1. RuCoSi2(001) [P21], thickness t = 9.1 Å: DFT (LDA) (remark: doubtful: it includes the strain energy of another functional's geometry) γ_surf 2.35 J/m2
2. beta-Li3PO4, N on the O site (N(O)) (site 2 of 3), 1 of 16 replaced: DFT-r2SCAN total spin moment ms of the cell 1 μB, maximum local spin moment 0.561 μB
3. Rb3TlGa4Se4Te4 [C222]: DFT (LDA) (remark: doubtful: it includes the strain energy of another functional's geometry) formation energy -0.70 eV per atom
4. Ni2GeSi [Pmc21], (010) surface, 11.3 Å film: DFT (LDA) DOS within ~0.2 eV of EF 0.486 states/eV per atom
5. BN [P-6m2], sheet, 1 layer: vdW-DF-cx mh* (harmonic average over directions) 0.648 m_0
6. orthorhombic InS [Pnnm], neutral missing S atom (v(S)), periodic cell with 32 atoms: DFT-PBEsol (remark: doubtful) calculated maximum gap around the Fermi energy 0.470 eV, calculated electronic gap between occupied and empty levels 0.470 eV; vs measured: undoped InS (orthorhombic, Pnnm): band gap 1.9 eV
7. NaLaTe2 [R-3m], (10-10) surface, 6.6 Å film: vdW-DF-C09 VBM depth below vacuum 4.18 eV
8. Ru2IrCo(100) [I4/mmm], thickness t = 7.4 Å: DFT-PBE DOS within ~0.2 eV of EF 1.552 states/eV per atom